First-principles data

Formula, Case, Functional, Remark, Result
"acetylacetone (enol) adsorbed on GaN(0001), with three F for every four top Ga atoms", "undissociated, 0.95 molecules/nm²", r2SCAN+rVV10, the slab has an unscreened polarization field; a bond of the surface opens, "adsorption-induced deformation energy of the surface 2.20 eV; adsorbate contribution to the deformation energy 1.18 eV; interaction energy of the deformed adsorbate and surface -6.27 eV; E_ads,nl (nonlocal dispersion part of the adsorption energy) -0.47 eV"
GaMe3 adsorbed on a free monolayer of MoSe2, "coverage 0.66 per nm², intact", r2SCAN+rVV10, -, "adsorption-induced deformation energy of the surface 0.00 eV; adsorbate contribution to the deformation energy 0.04 eV; interaction energy of the deformed adsorbate and surface -0.54 eV; E_ads,nl (nonlocal dispersion part of the adsorption energy) -0.34 eV"
SiH2(NHtBu)2 adsorbed on a free monolayer of WS2, "coverage 0.72 per nm², intact", r2SCAN+rVV10, -, "adsorption-induced deformation energy of the surface 0.00 eV; adsorbate contribution to the deformation energy 0.01 eV; interaction energy of the deformed adsorbate and surface -0.65 eV; E_ads,nl (nonlocal dispersion part of the adsorption energy) -0.54 eV"
DMAS on bare InAs(110), "undissociated, 0.64 molecules/nm²", r2SCAN+rVV10, -, "adsorption-induced deformation energy of the surface 0.19 eV; adsorbate contribution to the deformation energy 0.21 eV; interaction energy of the deformed adsorbate and surface -1.40 eV; E_ads,nl (nonlocal dispersion part of the adsorption energy) -0.38 eV"
"TaCl5 over fluorinated c-Y2O3(111) (bixbyite, 3.1 F_br per nm²)", "undissociated, 0.52 molecules/nm²", r2SCAN+rVV10, -, "adsorption-induced deformation energy of the surface 1.66 eV; adsorbate contribution to the deformation energy 1.70 eV; interaction energy of the deformed adsorbate and surface -6.60 eV; E_ads,nl (nonlocal dispersion part of the adsorption energy) -0.56 eV; ΔZPE of adsorption 0.02 eV; maximum adsorbate vibrational wavenumber (harmonic approximation) 375 cm⁻¹"
pyridine adsorbed on α-quartz SiO2(0001) with 9.7 F per nm², "undissociated, 0.70 molecules/nm²", r2SCAN+rVV10, -, "adsorption-induced deformation energy of the surface 1.27 eV; adsorbate contribution to the deformation energy 0.03 eV; interaction energy of the deformed adsorbate and surface -2.08 eV; E_ads,nl (nonlocal dispersion part of the adsorption energy) -0.30 eV"
NH2 on GaAs(100)(2×2) terminated by As dimers carrying one H per dimer, "undissociated, 0.78 molecules/nm²", r2SCAN+rVV10, "a self-trapped state could be lower; the gap nearly closes, so it's sensitive to the cell and method; at best metastable, as a reacted form is lower in r2SCAN+rVV10", "adsorption-induced deformation energy of the surface 1.64 eV; adsorbate contribution to the deformation energy 0.01 eV; interaction energy of the deformed adsorbate and surface -2.71 eV; E_ads,nl (nonlocal dispersion part of the adsorption energy) -0.12 eV; ΔZPE of adsorption 0.18 eV; maximum adsorbate vibrational wavenumber (harmonic approximation) 3494 cm⁻¹"
"octafluorocyclobutane adsorbed on Ge(100)-(2×1), with one H on each dimer atom", "undissociated, 0.78 molecules/nm²", r2SCAN+rVV10, -, "adsorption-induced deformation energy of the surface 0.01 eV; adsorbate contribution to the deformation energy 0.01 eV; interaction energy of the deformed adsorbate and surface -0.33 eV; E_ads,nl (nonlocal dispersion part of the adsorption energy) -0.27 eV"
O2 adsorbate on hydroxylated α-phase Al2O3(1-102) with surface densities of 4.1 nm⁻² terminal OH and 4.1 nm⁻² bridging OH, "undissociated, 0.82 molecules/nm²", r2SCAN+rVV10, -, "adsorption-induced deformation energy of the surface 0.04 eV; adsorbate contribution to the deformation energy 0.00 eV; interaction energy of the deformed adsorbate and surface -0.29 eV; E_ads,nl (nonlocal dispersion part of the adsorption energy) -0.15 eV; ΔZPE of adsorption 0.03 eV; maximum adsorbate vibrational wavenumber (harmonic approximation) 1581 cm⁻¹"
(CH3)3SiN(CH3)2 adsorbed on bare Ni(100), "undissociated, 1.04 molecules/nm²", r2SCAN+rVV10, -, "adsorption-induced deformation energy of the surface 0.21 eV; adsorbate contribution to the deformation energy 0.24 eV; interaction energy of the deformed adsorbate and surface -1.92 eV; E_ads,nl (nonlocal dispersion part of the adsorption energy) -0.67 eV"